La3ScLu4S12 (space group Pm, #6) | HSE06 (remark: doubtful: it includes the strain energy of another functional's geometry) | mixing energy relative to LaLuS3 and ScLuS3 in the Pnma structure 9.713 meV atom⁻¹